Simulation summary

[ωB97X-D3(BJ)] insertion reaction WOF₄ + SiF₂ → WO(SiF₃)F₃ in the gas phase: reacting W-F bond length in reactant 1 = 1.85 Å, W–F Mayer bond order in the first reactant (reacting bond) = 1.02, Hirshfeld atomic charge on tungsten in reactant 1 = 1.01 e
[ωB97X-D3(BJ)] the transition state of the gas-phase protolysis WOF4 + PH3 → WO(PH2)F3 + HF, singlet path: breaking W–F bond length = 2.21 Å, bond order (Mayer) of the W–F bond undergoing cleavage = 0.39, breaking H–P bond length = 1.62 Å, bond order (Mayer) of the H–P bond undergoing cleavage = 0.59, distance between the W and P atoms of the bond being made = 2.54 Å, Mayer bond order between the bond-forming W and P atoms = 0.79